compound & space group & case & method & remark & result \\
\hline
I6Mg2Mn & P-31m & isolated sheet, 1-layer-thick film & DFT-r2SCAN & - & E_vac − E_VBM 6.27 eV \\
(001) CaLa2Zn surface & Immm & 18.4 Å slab & N12 & - & work function φ 2.27 eV \\
AlAsGa2STe2 & Cm & - & rSCAN & doubtful: it includes the strain energy of another functional's geometry & formation enthalpy -0.59 eV atom⁻¹ \\
Cl5FLuY & I4mm & - & DFT-PBEsol & doubtful & orientationally averaged effective hole mass (harmonic average) 1.342 m_e \\
CuO4Sr & P-1 & - & SevenNet-0 (machine-learned potential) & - & elastic-constant Debye temperature TD 266.3 K \\
Sb2SnTi6 & - & slab model of the (10-10) surface, thickness ≈ 12 Å, indices referred to the ordered cell, Zr substituted for the outermost Ti & DFT-r2SCAN & doubtful: the cells may be in different spin or electronic states, so their differences needn't come from the stated change & density of states within about 0.2 eV of the Fermi energy 0.673 states/eV per atom \\
ZnTa2N4 & I41/amd & Cu substituting for Zn, 1 in 4 & DFT-PBEsol & - & substitutional energy 2.05 eV \\
Bi2GaHf6 & P-62m & - & DFT-PBEsol & - & volume per atom 21.4 Å³/atom \\